{"compound": "cubic Cs3Sb", "space_group": "Fm-3m", "method": "DFT-PBE", "electron effective mass [m0]": 0.15}
{"compound": "ReSeTe", "system": "nanosheet", "method": "DFT (LDA)", "remark": "doubtful", "WF [eV]": 4.28}
{"compound": "AlGaInP3", "space_group": "P3m1", "method": "DFT-PBE", "electron effective mass [m0]": 0.11}
{"compound": "In5CuS4Se4", "space_group": "Cmm2", "method": "DFT-r2SCAN", "calculated electronic band gap [eV]": 0.45, "experiment": "In5CuS4Se4 (phase not stated): band gap = 1.3 eV (film, spray pyrolysis)"}